Calculated properties

non-crystalline SiO2 with 4.1 surface OH groups per square nanometer, reaction O-H* + Ru(EtCp)2 → O-Ru(EtCp)* + EtCpH (Ru(EtCp)2 = bis(ethylcyclopentadienyl)ruthenium) at a full inhibitor layer of benzotriazole (bound by benzotriazole + OH* → C6H4N3* + H2O; 2.1 per nm²), less one molecule per cell,, supercell area 1.45 nm², p_gas = 10 Pa | transition-state theory on ωB97M-V//r2SCAN+rVV10 (remark: not checked against measurements; one patch of a glass that a learned potential made; the product can fall back, so it assumes a further step that takes 1 s; the reference layer relaxed to a lower form; the slab has a lower form; with estimated vibrations) | log10 of the net rate per site in s⁻¹, ignoring competing reactions (150 °C): -16.6 | log10 of the net rate per site in s⁻¹, ignoring competing reactions (250 °C): -13.2 | log10 of the net rate per site in s⁻¹, ignoring competing reactions (350 °C): -10.9
amorphous Si3N4 with 4.3 NH2 and 4.3 NH per nm², reaction RuCpEt(CO)2 → Ru(C5H5)Et(CO)* + CO (RuCpEt(CO)2 = dicarbonyl(cyclopentadienyl)(ethyl)ruthenium) at a full inhibitor layer of acetylacetone (enol) (bound by Hacac + NH2* → C5H7O2* + NH3; 3.4 per nm²), less one molecule per cell,, 1.16 nm² cell, gas at 10 Pa | transition-state theory on optB88-vdW//r2SCAN+rVV10 (remark: not checked against measurements; a higher saddle may lie on the way; its edge-sharing tetrahedra may be unusually reactive; no saddle was found; one patch of a glass that a learned potential made; the products lie above the transition state; the slab has a lower form; with estimated vibrations) | log10 of the net rate per site in s⁻¹, ignoring competing reactions (150 °C): -25.4 | log10 of the net rate per site in s⁻¹, ignoring competing reactions (250 °C): -21.0 | log10 of the net rate per site in s⁻¹, ignoring competing reactions (350 °C): -18.0
non-crystalline HfO2 with 6.7 surface OH groups per square nanometer, reaction O-H* + BCl3 → O-BCl2* + HCl, supercell area 1.19 nm², p_gas = 10 Pa | transition-state theory on HSE06-D3(BJ)//r2SCAN+rVV10 (remark: r2SCAN+rVV10 missed its lab check on sticking probabilities; includes a surface proton's move; one patch of a glass that a learned potential made; the adsorbed product is no minimum; the products lie above the transition state; the saddle covers only an earlier part of the step; with estimated vibrations) | log10 of the net rate per site in s⁻¹, ignoring competing reactions (150 °C): 2.3 | log10 of the net rate per site in s⁻¹, ignoring competing reactions (250 °C): 4.2 | log10 of the net rate per site in s⁻¹, ignoring competing reactions (350 °C): 4.3 | log10 of the net rate per site in s⁻¹, ignoring competing reactions (450 °C): 4.3
bare tungsten(110), reaction Ta(NMe2)5 → Ta(NMe2)4* + NMe2* (Ta(NMe2)5 = pentakis(dimethylamido)tantalum) at a full inhibitor layer of butanethiol (bound by BuSH → C4H9* + S* + ½ H2; 2.7 per nm²), supercell area 1.48 nm², p_gas = 10 Pa | transition-state theory on rev-vdW-DF2//r2SCAN+rVV10 (remark: not checked against measurements; a product has no bond to the surface, and might desorb; an unconfirmed saddle; the inhibitors move aside, over an unknown barrier; the product can fall back, so it assumes a further step that takes 1 s; with estimated vibrations) | log10 of the net rate per site in s⁻¹, ignoring competing reactions (150 °C): -20.9 | log10 of the net rate per site in s⁻¹, ignoring competing reactions (250 °C): -20.2 | log10 of the net rate per site in s⁻¹, ignoring competing reactions (350 °C): -19.8